{"formula": "intermetallic TiRh7", "sg": "Fm-3m", "xc": "optB86b-vdW", "volume [Å³ per atom]": 13.8}
{"formula": "Mg2ScAg", "sg": "P4mm", "xc": "r²SCAN", "volume [Å³ per atom]": 20.8}